Calculated properties

crystal  symmetry  method  potential well depth ΔE of the polar state [meV per atom]  polarisation reversal barrier [meV per atom]
Ca2BiO2(AsO4)  Cmc21  DFT-r2SCAN  52.1  52.1
KBiTi2O6  I4mm  r²SCAN+rVV10  85.3  85.3